tetragonal Ag2HgSnS4 (I-42m, tetragonal) by r²SCAN+D3(BJ)-ATM → volume 24 Å³ per atom
trigonal YSc4AlN6 (P-3m1, trigonal) by PET-OMAD-S (machine-learned potential) → formation energy -1.9 eV/atom
CaAl2Si2-type BaMg2As2 (P-3m1) by DD-RSH-CAM → theoretical direct band gap 2.139 eV
monoclinic MgZnSi2Sb2P2 (C2, monoclinic) by r2SCAN → average electron effective mass 0.21 m₀
monoclinic BeZnS2 (Cm, monoclinic) by r2SCAN → low-frequency dielectric constant 8
rhombohedral RbNbCl6 (R-3, rhombohedral), at 8 GPa by GAM → lowest zone-center optical phonon frequency (negative if imaginary) 81.79 cm^-1, average ε_∞ 4.530, direction-averaged n(0) 2.128, birefringence (n_e − n_o) -0.002
tetragonal CaPb2SnTe4 (P4/mmm, tetragonal) by mBEEF → formation energy -0.7 eV/atom
cubic CaGa3 (Pm-3m, cubic) by PET-OMat-S (machine-learned potential) → Voigt–Reuss–Hill shear modulus 24.66 GPa, Young's modulus (Voigt–Reuss–Hill average) 60.96 GPa, elastic stiffness coefficient c11 64.74 GPa, elastic stiffness coefficient c12 25.36 GPa, elastic stiffness coefficient c44 28.66 GPa, ν_H 0.236
monoclinic As2Se3 (P21/c), -1% uniaxial strain along [001] by DSH → theoretical direct band gap 2.441 eV [expt.: unstrained As2Se3 (phase not stated): smallest direct gap 2.0 eV (single crystal, 300 K, optical absorption)]
Ti3WC2As2 (P3m1) by PBEsol+SOC (remark: doubtful: it includes the strain energy of another functional's geometry) → formation energy -0.8 eV/atom
hexagonal Ba2SrCl6 (P-62m, hexagonal), applied [1-100]–[0001] shear of +3% by r2SCAN (remark: without LO-TO splitting) → highest phonon wavenumber at q = 0 (without LO–TO splitting) 229 cm^-1
D03 Fe3Ga (Fm-3m, cubic) by r2SCAN (remark: without LO-TO splitting) → highest phonon wavenumber at q = 0 (without LO–TO splitting) 290 cm^-1